Formula & Case & Theory & Remark & Al 2p3/2 binding energy (referenced to the vacuum level of the adsorbate-free surface, calibrated to one measured line) [eV] \\
\hline
Al$_{2}$O$_{3}$ (amorphous, 7.2 surface F per nm²) & surface Al atom (bonded to F and 3 O, and to O of the adsorbate; 1.5 Å below the adsorbate-free surface's top heavy atom) beside intact adsorbed acetylacetone (enol), at a coverage of 0.90/nm² & HSE06 ΔSCF on r2SCAN+rVV10 geometries & its lab check passed, but had no case like this; one small patch, and a learned potential made the glass; the surface is metastable, as it has a lower form; its calibration, in a metal, may not carry over & 81.71 \\